Simulation summary

Compound	System	Functional	Migration barrier [eV]
fcc Ag	diffusion of the Ti<sub>Ag</sub>-V<sub>Ag</sub> complex, path: the lowest for long-range travel	GGA-PBEsol	0.83